Simulation summary

We ran r²SCAN+rVV10 on the band of the bend of OH bonded to Si (mixed with the antisymmetric Si-O stretch of OH bonded to Si; 6 modes per cell) at the reacting site before the step O-H* + HfCl4 → O-HfCl3* + HCl on α-quartz SiO2(0001) with 9.7 geminal silanols per nm² (1.4 nm² cell) (remark: such values missed their lab check in r2SCAN+rVV10) and found that its minimum harmonic wavenumber among the band's modes is 1000 cm-1, its upper end of the band's harmonic frequency range is 1081 cm-1, its harmonic IR band position for out-of-plane polarization is 1035 cm-1 and its infrared absorption wavenumber (harmonic approx., in-plane field) is 1041 cm-1.

We ran r²SCAN+rVV10 on the band of the bend of SiH bonded to three Si (4 modes per cell) at the reacting site after the step O-H* + O-MoO2Cl* → (O)2MoO2* + HCl (earlier: MoO2Cl2 binds at O-H and loses Cl as HCl) on Si(100)-(2×1) surface made up of H–Si–Si–OH dimers with all OH groups on one side of the row (A_cell = 1.2 nm²) (remark: the product may have lower forms) and found that its minimum harmonic wavenumber among the band's modes is 605 cm-1 and its upper end of the band's harmonic frequency range is 627 cm-1.

We ran r²SCAN+rVV10 on the band of the symmetric N-C stretch of CH3 bonded to N (4 modes per cell) at the reacting site after the step Ti(NMe2)4 → Ti(NMe2)3* + NMe2* on clean (111) surface of iridium (A_cell = 1.0 nm²) (remark: such values missed their lab check in r2SCAN+rVV10; the product may have lower forms) and found that its minimum harmonic wavenumber among the band's modes is 911 cm-1 and its upper end of the band's harmonic frequency range is 953 cm-1.

When the band of the Ga-N stretch of NH2 bonded to Ga (2 modes per cell) at the reacting site after the step N-H* + HfCl4 → N-HfCl3* + HCl on (10-10) face of GaN whose topmost Ga atoms each carry one NH2 and whose topmost N atoms each carry one H (A_cell = 1.0 nm²) is calculated with r²SCAN+rVV10 (remark: the product may have lower forms), the minimum harmonic wavenumber among the band's modes is 607 cm-1, the upper end of the band's harmonic frequency range is 628 cm-1, the harmonic IR band position for out-of-plane polarization is 613 cm-1 and the infrared absorption wavenumber (harmonic approx., in-plane field) is 619 cm-1.